Simulation summary

* interstitial O in a stack of amorphous Al2O3 between Ru(0001) electrodes, 8.3 Å from the electrode's outer plane at interface 1, in the amorphous Al2O3, 10.5×10¹³ per cm²: LAK (remark: one site in one model) charge state adopted at the electrode's Fermi energy -2 e, electron transfer to the electrode from the defect (QTAIM/Bader), number of electrons -0.77, charge state of the O atom by Bader charge partitioning -1.73 e
* Al_Si in the Ru(0001)/a-SiO₂/Ru(0001) stack with 1.1 excess O per nm², in amorphous SiO₂, 10.3 Å from the outermost electrode layer at interface 1, site with 4 O nearest neighbours, areal density 10.5×10¹³ cm⁻²: LAK (remark: one site in one model) charge state adopted at the electrode's Fermi energy -1 e, electron transfer to the electrode from the defect (QTAIM/Bader), number of electrons -0.54, charge state of the Al atom by Bader charge partitioning 2.60 e
* an O vacancy in a stack of amorphous HfO2 between W(110) electrodes with 6.2 more O per nm², 9.6 Å from the electrode's outer plane at interface 1, in the amorphous HfO2, at a site bonded to 3 Hf, 8.8×10¹³ per cm²: DFT-r2SCAN (remark: one site in one model; only metastable here) charge state adopted at the electrode's Fermi energy 0.00 e, electron transfer to the electrode from the defect (QTAIM/Bader), number of electrons 0.02, shortest distance between Hf atoms across the vacancy 3.29 Å
* interstitial O in a heterostructure of monoclinic HfO₂(010) between TiN(001) electrodes, in m-HfO₂, 9.4 Å from the electrode surface plane at interface 1, areal density 9.4×10¹³ cm⁻²: DFT-HSE06 (remark: one site in one model; the defect moves or rebonds away from this site) charge state adopted at the electrode's Fermi energy -2 e, electron transfer to the electrode from the defect (QTAIM/Bader), number of electrons -0.95, length of the shortest bond formed by the O atom, with Hf 2.15 Å, charge state of the O atom by Bader charge partitioning -1.41 e
* O vacancy in W(110)/a-Al₂O₃/W(110) with Δn_O = +6.2 nm⁻², in amorphous Al₂O₃, 5.4 Å from the outermost electrode layer at interface 1, site with 4 Al nearest neighbours, areal density 8.8×10¹³ cm⁻²: LAK (remark: one site in one model) charge state adopted at the electrode's Fermi energy 2 e
* an O vacancy in a stack of amorphous HfO2 between Ti3AlC(001) electrodes, 7.4 Å from the electrode's outer plane at interface 2, in the amorphous HfO2, at a site bonded to 3 Hf, 7.2×10¹³ per cm²: DFT-r2SCAN (remark: one site in one model; the oxide holds a little charge at the Fermi level) charge state adopted at the electrode's Fermi energy 0.00 e
* La on Zr's site in a stack of monoclinic ZrO2(010) between TiN(001) electrodes with 5.5 more O per nm², 5.9 Å from the electrode's outer plane at interface 1, in the monoclinic ZrO2, at a site bonded to 7 O, 9.2×10¹³ per cm²: DFT-HSE06 (remark: one site in one model) charge state adopted at the electrode's Fermi energy -1 e, electron transfer to the electrode from the defect (QTAIM/Bader), number of electrons -0.30, length of the shortest bond formed by the La atom, with O 2.22 Å, charge state of the La atom by Bader charge partitioning 2.18 e
* oxygen vacancy defect in an amorphous SiO₂ capacitor with top and bottom TaN(001) electrodes and 4.0 more oxygen atoms per nm², in amorphous SiO₂, 7.6 Å from the outermost electrode layer at interface 1, site with 2 Si nearest neighbours, areal density 8.0×10¹³ cm⁻²: DFT-r2SCAN (remark: one site in one model) charge state adopted at the electrode's Fermi energy 0.00 e, electron transfer to the electrode from the defect (QTAIM/Bader), number of electrons 0.01, shortest distance between Si atoms across the vacancy 2.56 Å
* O vacancy in W(110)/a-SiO₂/W(110) with Δn_O = +1.8 nm⁻², in amorphous SiO₂, 6.0 Å from the outermost electrode layer at interface 2, site with 2 Si nearest neighbours, areal density 8.8×10¹³ cm⁻²: DFT-r2SCAN (remark: one site in one model) charge state adopted at the electrode's Fermi energy 0.00 e, electron transfer to the electrode from the defect (QTAIM/Bader), number of electrons 0.04, shortest distance between Si atoms across the vacancy 2.43 Å
* V_O defect in a stack of a-Al₂O₃ sandwiched between Pt(111) electrodes, in amorphous Al₂O₃, 7.5 Å from the outermost electrode layer at interface 1, site with 3 Al nearest neighbours, areal density 9.9×10¹³ cm⁻²: DFT-HSE06 (remark: one site in one model; includes another atom's leaving its site; run without spin) charge state adopted at the electrode's Fermi energy 2 e, electron transfer to the electrode from the defect (QTAIM/Bader), number of electrons 1.12, shortest distance between Al atoms across the vacancy 3.29 Å
* N on O's site in a stack of orthorhombic Hf0.5Zr0.5O2 between TiN(111) electrodes with 5.6 more O per nm², 6.3 Å from the electrode's outer plane at interface 1, in the orthorhombic Hf0.5Zr0.5O2, at a site bonded to 2 Hf + 1 Zr, 6.3×10¹³ per cm²: LAK (remark: one site in one model; the defect moves or rebonds away from this site; the oxide holds a little charge at the Fermi level) charge state adopted at the electrode's Fermi energy -1 e
* oxygen vacancy defect in an amorphous Ta₂O₅ capacitor with top and bottom TiN(001) electrodes and 5.2 more oxygen atoms per nm², in amorphous Ta₂O₅, 8.6 Å from the outermost electrode layer at interface 1, site with 3 Ta nearest neighbours, areal density 8.6×10¹³ cm⁻²: DFT-HSE06 (remark: one site in one model) charge state adopted at the electrode's Fermi energy 2 e, electron transfer to the electrode from the defect (QTAIM/Bader), number of electrons 0.66, shortest distance between Ta atoms across the vacancy 3.72 Å
* La on Hf's site in a stack of monoclinic HfO2(010) between Mo(110) electrodes with 5.6 more O per nm², 10.6 Å from the electrode's outer plane at interface 2, in the monoclinic HfO2, at a site bonded to 7 O, 9.4×10¹³ per cm²: DFT-r2SCAN (remark: one site in one model) charge state adopted at the electrode's Fermi energy -1 e, electron transfer to the electrode from the defect (QTAIM/Bader), number of electrons -0.39, charge state of the La atom by Bader charge partitioning 2.14 e, length of the shortest bond formed by the La atom, with O 2.24 Å
* N at O's lattice site in an m-HfO₂(010) stack between Pt(111) electrodes, monoclinic HfO₂ region, 9.7 Å away from the last atomic plane of the electrode at interface 1, bonded to 3×Hf, 9.4×10¹³ cm⁻²: DFT-HSE06 (remark: one site in one model; includes a false magnetism of the electrode) charge state adopted at the electrode's Fermi energy -1 e, electron transfer to the electrode from the defect (QTAIM/Bader), number of electrons -0.39, length of the shortest bond formed by the N atom, with Hf 1.99 Å, charge state of the N atom by Bader charge partitioning -1.71 e
* oxygen vacancy defect in an amorphous Al₂O₃ capacitor with top and bottom TiN(001) electrodes and 5.2 more oxygen atoms per nm², in amorphous Al₂O₃, 9.3 Å from the outermost electrode layer at interface 2, site with 4 Al nearest neighbours, areal density 8.6×10¹³ cm⁻²: DFT-HSE06 (remark: one site in one model) charge state adopted at the electrode's Fermi energy 2 e, electron transfer to the electrode from the defect (QTAIM/Bader), number of electrons 0.72, shortest distance between Al atoms across the vacancy 3.23 Å
* an O vacancy in a stack of amorphous HfO2 and amorphous SiO2 between TiN(001) electrodes with 1.7 more O per nm², 11.4 Å from the electrode's outer plane at interface 1 (with the amorphous HfO2) and 0.8 Å from the boundary between the oxides, in the amorphous HfO2, at a site bonded to 2 Hf + 1 Si, 8.6×10¹³ per cm²: DFT-r2SCAN (remark: one site in one model) charge state adopted at the electrode's Fermi energy 0.00 e, electron transfer to the electrode from the defect (QTAIM/Bader), number of electrons 0.00, separation of the closest Si–Hf pair of neighbours across the vacancy 2.94 Å
* an O vacancy in a stack of amorphous Al2O3 between TaN(001) electrodes, 7.1 Å from the electrode's outer plane at interface 1, in the amorphous Al2O3, at a site bonded to 3 Al, 8.0×10¹³ per cm²: DFT-r2SCAN (remark: one site in one model) charge state adopted at the electrode's Fermi energy 0.00 e, shortest distance between Al atoms across the vacancy 2.75 Å
* O vacancy in Mo(110)/a-SiO₂/Mo(110) with Δn_O = +1.8 nm⁻², in amorphous SiO₂, 6.1 Å from the outermost electrode layer at interface 2, site with 2 Si nearest neighbours, areal density 8.9×10¹³ cm⁻²: DFT-HSE06 (remark: one site in one model) charge state adopted at the electrode's Fermi energy 0.00 e, electron transfer to the electrode from the defect (QTAIM/Bader), number of electrons 0.01, shortest distance between Si atoms across the vacancy 2.33 Å
* Al_Si substitution in the TiN(001)/amorphous SiO₂/TiN(001) sandwich containing 1.7 extra O per nm², in amorphous SiO₂, 10.4 Å from the outermost electrode layer at interface 2, site with 4 O nearest neighbours, areal density 8.6×10¹³ cm⁻²: DFT-HSE06 (remark: one site in one model) charge state adopted at the electrode's Fermi energy -1 e, electron transfer to the electrode from the defect (QTAIM/Bader), number of electrons -0.50, length of the shortest bond formed by the Al atom, with O 1.71 Å, charge state of the Al atom by Bader charge partitioning 2.59 e
* Cl_O in a-Al₂O₃ between molybdenum electrodes with (110) surfaces, in amorphous Al₂O₃, 9.0 Å from the outermost electrode layer at interface 2, site with 3 Al nearest neighbours, areal density 8.9×10¹³ cm⁻²: DFT-HSE06 (remark: one site in one model; the defect moves or rebonds away from this site) charge state adopted at the electrode's Fermi energy 1 e, electron transfer to the electrode from the defect (QTAIM/Bader), number of electrons 0.29, length of the shortest bond formed by the Cl atom, with Al 2.23 Å, charge state of the Cl atom by Bader charge partitioning -0.83 e
* Al_Hf in a-HfO₂ between ruthenium electrodes with (0001) surfaces, in amorphous HfO₂, 8.5 Å from the outermost electrode layer at interface 1, site with 7 O nearest neighbours, areal density 10.5×10¹³ cm⁻²: DFT-HSE06 (remark: one site in one model; the defect moves or rebonds away from this site; run without spin) charge state adopted at the electrode's Fermi energy -1 e, electron transfer to the electrode from the defect (QTAIM/Bader), number of electrons -0.40, length of the shortest bond formed by the Al atom, with O 1.84 Å, charge state of the Al atom by Bader charge partitioning 2.57 e
* an O vacancy in a stack of orthorhombic Hf0.5Zr0.5O2 between W(001) electrodes, 6.8 Å from the electrode's outer plane at interface 1, in the orthorhombic Hf0.5Zr0.5O2, at a site bonded to 2 Hf + 1 Zr, 7.5×10¹³ per cm²: LAK (remark: one site in one model; another charge is nearly as low) charge state adopted at the electrode's Fermi energy -1 e, electron transfer to the electrode from the defect (QTAIM/Bader), number of electrons -0.23
* an O vacancy in a stack of amorphous SiO2 between Pt(111) electrodes, 5.8 Å from the electrode's outer plane at interface 1, in the amorphous SiO2, at a site bonded to 2 Si, 9.9×10¹³ per cm²: DFT-HSE06 (remark: one site in one model; run without spin) charge state adopted at the electrode's Fermi energy 0.00 e, electron transfer to the electrode from the defect (QTAIM/Bader), number of electrons 0.00, shortest distance between Si atoms across the vacancy 2.46 Å
* O vacancy in TaC(001)/m-HfO₂(001)/TaC(001), monoclinic HfO₂ region, 4.6 Å away from the last atomic plane of the electrode at interface 1, bonded to 3×Hf, 7.5×10¹³ cm⁻²: DFT-r2SCAN (remark: one site in one model) charge state adopted at the electrode's Fermi energy 0.00 e, electron transfer to the electrode from the defect (QTAIM/Bader), number of electrons -0.02, shortest distance between Hf atoms across the vacancy 3.38 Å